Crystal & Case & Method & Remark & Result \\
\hline
β-phase Si₃N₄(0001) bearing NH₂ and NH at 6.0 and 6.0 per nm², after addition of HCl at 2.7 per nm² & one impact of a neutral 25 eV Ar atom, incident along the normal, on a line that passes 1.67 Å from Cl 1.9 Å above the top and 1.51 Å from H 0.5 Å above the top, slab at 0 K, depths below the host's highest atom, negative above it & r²SCAN molecular dynamics & one trajectory, not a mean & shortest projectile–atom distance in the 38.5 fs snapshot 2.23 Å; shortest projectile–atom distance in the 45.2 fs snapshot 1.96 Å; shortest projectile–atom distance in the 57.8 fs snapshot 1.82 Å; shortest projectile–atom distance in the 60.4 fs snapshot 1.96 Å; shortest projectile–atom distance in the 125.4 fs snapshot 1.80 Å; shortest projectile–atom distance in the 165.8 fs snapshot 2.54 Å \\
W(110) with 14.2 nm⁻² of O added to the clean surface & one impact of a neutral 15 eV Ar atom, incident normally, aim point 0.1 Å from the uppermost atom, O, path passing O 1.2 Å above the top at 0.11 Å and W at the top at 1.60 Å, slab at 0 K, depth is distance below the host's highest atom, negative above it & r²SCAN molecular dynamics & one trajectory, not a mean & shortest projectile–atom distance in the 91.1 fs snapshot 2.43 Å; shortest projectile–atom distance in the 105.8 fs snapshot 3.21 Å; shortest projectile–atom distance in the 120.4 fs snapshot 3.62 Å \\
initially bare Si(100), with buckled dimers (p(2×2)), after adding 13.5 F per nm² & one impact of a neutral 25 eV Xe atom, incident along the normal, on a line that passes 0.72 Å from F 1.0 Å above the top and 1.81 Å from Si 0.2 Å below the top, slab at 0 K, depths below the host's highest atom, negative above it & r²SCAN molecular dynamics & one trajectory, not a mean & shortest projectile–atom distance in the 63.8 fs snapshot 2.55 Å; shortest projectile–atom distance in the 82.7 fs snapshot 2.41 Å; shortest projectile–atom distance in the 191.1 fs snapshot 2.40 Å; shortest projectile–atom distance in the 350.1 fs snapshot 2.72 Å; shortest projectile–atom distance in the 551.1 fs snapshot 3.04 Å; shortest projectile–atom distance in the 698.1 fs snapshot 3.62 Å \\
bare Si₀.₅Ge₀.₅(100)-p(2×2) with asymmetric dimers & one impact of a neutral 35 eV Ar atom, incidence angle 0° from the normal, aimed 0.1 Å from the highest Si, line passing an Si (depth 0.9 Å) at 0.10 Å and an Ge (depth 3.1 Å) at 1.97 Å, 0 K, depths below the host's topmost atom, negative if above & r²SCAN molecular dynamics & one trajectory, not a mean & shortest projectile–atom distance in the 1 fs snapshot 3.87 Å; shortest projectile–atom distance in the 6 fs snapshot 3.29 Å; shortest projectile–atom distance in the 11 fs snapshot 2.64 Å; shortest projectile–atom distance in the 16.1 fs snapshot 2.01 Å; shortest projectile–atom distance in the 21.7 fs snapshot 1.46 Å; shortest projectile–atom distance in the 23 fs snapshot 1.42 Å \\
chlorinated HfO₂(1̄11) (monoclinic) with 2.3 terminal Cl and 6.9 bridging Cl per square nanometre & one impact of a neutral 15 eV Ar atom, incident along the normal, aimed at a point 0.1 Å from the highest Hf atom, on a line that passes 0.10 Å from Hf at the top and 1.27 Å from O 1.5 Å below the top, slab at 0 K, depths below the host's highest atom, negative above it & r²SCAN molecular dynamics & one trajectory, not a mean & shortest projectile–atom distance in the 54.8 fs snapshot 2.20 Å; shortest projectile–atom distance in the 68.4 fs snapshot 2.79 Å; shortest projectile–atom distance in the 81.9 fs snapshot 3.06 Å; shortest projectile–atom distance in the 95.1 fs snapshot 3.33 Å; shortest projectile–atom distance in the 108.2 fs snapshot 3.60 Å; shortest projectile–atom distance in the 121.3 fs snapshot 3.95 Å \\